DFT results

PW91 predicts that orthorhombic Ta2NbGe6 [C222] (remark: doubtful: it includes the strain energy of another functional's geometry) has an energy of mixing ΔE_mix (reference states: TaGe2 and NbGe2, both in space group P6222) of -0.803 meV per atom.